Computed values

| Compound | Symmetry | Method | Colour CIELAB (L*) | Colour CIELAB (a*) | Colour CIELAB (b*) | Colour CIELAB (C*) |
|---|---|---|---|---|---|---|
| PtPd3Sr2Sb4 | P-4m2 | r2SCAN | 74 | 9 | 18 | 20 |
| Co7Nb | Fm-3m | r2SCAN | 82 | 6 | -3 | 6 |
| AuY8Ge3Te4 | R-3m | r2SCAN+rVV10 | 66 | 2 | 1 | 3 |
| AgRh2Mg8 | C2/m | r2SCAN | 82 | -2 | 0.00 | 2 |
| In2Hf3Se6 | C2/m | r2SCAN+rVV10 | 66 | -6 | -5 | 8 |
| Y6BSe3S2 | C2/m | r2SCAN | 57 | 8 | 10 | 13 |
| Al10Ag2Sr | Fmmm | r2SCAN | 90 | 0.00 | 0.00 | 0.00 |
| NbNiRu | Amm2 | r2SCAN | 83 | 1 | 0.00 | 1 |
| Co9VNb2 | P4/mmm | r2SCAN | 85 | 2 | -2 | 2 |
| GaMn2Hf3 | P4/mmm | r2SCAN | 78 | 0.00 | -2 | 2 |
| Ga8Rh3La3 | C2/m | r2SCAN | 79 | -1 | 3 | 4 |
| Sn3Hg3Th2 | Pmmm | r2SCAN | 84 | -2 | 7 | 7 |
| In3CrTi4 | P4/mmm | r2SCAN | 76 | 0.00 | 2 | 2 |
| Zn2Ir2CoMnTa2 | P-4m2 | r2SCAN | 75 | 0.00 | -1 | 1 |
| IrSe2 | C2/m | r2SCAN | 73 | -2 | -3 | 4 |
| Au6Pd2Ta | C2/m | r2SCAN | 81 | -2 | -5 | 5 |
| Zn5Rh2Ba | Immm | r2SCAN | 81 | 3 | 4 | 5 |
| Sn3InBa2 | Cm | r2SCAN | 73 | -1 | -3 | 3 |
| Li2BaMg2Ge2 | R-3m | r2SCAN | 72 | 2 | 0.00 | 2 |
| Ba3Al2Sn2 | Immm | r2SCAN | 71 | 0.00 | -3 | 3 |
| Rh3Zr2Sc | P4/mmm | r2SCAN | 71 | 8 | 9 | 12 |
| Ta3Nb7 | C2/m | r2SCAN | 75 | 2 | -4 | 4 |
| CoY2Ge4 | Amm2 | r2SCAN | 75 | 1 | -1 | 2 |
| Pt2Sr3Ge4 | C2/m | r2SCAN | 72 | 1 | 2 | 2 |